{"formula": "CdPSe₂S", "sg": "C2/m, No. 12", "xc": "HSE06+D3", "computed band gap [eV]": 2.37}
{"formula": "V-phase Sc₂AlSi₂", "case": "spin polarization neglected", "xc": "r2SCAN+rVV10", "shear modulus [GPa]": 81.9, "Young's modulus [GPa]": 197}
{"formula": "Ta₆Al₇", "sg": "R-3m, No. 166", "xc": "r2SCAN meta-GGA", "spin polarisation of the current, negative for the minority spin [%]": 0.00, "lowest plasma frequency of any direction [eV]": 3.20, "highest plasma frequency of any direction [eV]": 3.84, "resistivity times mean free path [10⁻¹⁶ Ω m²]": 14.1, "resistivity times mean free path, along the best axis [10⁻¹⁶ Ω m²]": 12.9, "resistivity times mean free path, along the worst axis [10⁻¹⁶ Ω m²]": 17.2}
{"formula": "Cd₂ZnTe₂Se", "sg": "Cmc2₁, No. 36", "xc": "r2SCAN meta-GGA", "electronic permittivity by r2SCAN": 7.15}
{"formula": "LiAlCl₄ (lithium tetrachloroaluminate)", "sg": "P-42c, No. 112", "xc": "r2SCAN meta-GGA", "density [g/cm³]": 1.84, "energy above competing phases [meV/atom]": -29, "cohesive energy [eV/atom]": 3.63}
{"formula": "Zr₃MoC₄", "sg": "Pm-3m, No. 221", "xc": "r2SCAN meta-GGA", "volume [Å³/atom]": 12.3}
{"formula": "ε-indium monoselenide", "case": "antisite In on the Se sublattice (In(Se))", "xc": "the study of a defect (r2SCAN+rVV10, against HSE06's band edges)", "defect's formation energy in mid-gap, under the growth that favours it [eV]": 1.85}
{"formula": "Rb₂TeCl₄", "sg": "P4/mmm, No. 123", "xc": "HSE06 with spin-orbit coupling", "excess of the least direct gap over the band gap by HSE06 with spin-orbit coupling [eV]": 0.04, "narrowing of HSE06's band gap by spin-orbit coupling [eV]": -0.09}